Compound, Case, Functional, Remark, Incorporation energy (negative if favourable) [eV]
clean InAs(110), "reaction Ga (adatom) + In (top layer) → Ga (top layer) + In (adatom) (incorporation of an adatom), 1.57 nm² cell", r2SCAN+rVV10, not checked against measurements, -0.44
clean InP (110), "reaction N (adatom) + P (top layer) → N (top layer) + P (adatom) (incorporation of an adatom), slab model with a 1.47 nm² lateral cell", rev-vdW-DF2//r2SCAN+rVV10, not checked against measurements; includes a rearrangement of the surface, 0.34
clean Si(001)-2×1 whose outermost atomic layer is As, "reaction Ga (adatom) + As (top layer) → Ga (top layer) + As (adatom) (incorporation of an adatom), slab model with a 2.36 nm² lateral cell", RPBE//r2SCAN+rVV10, not checked against measurements, 0.33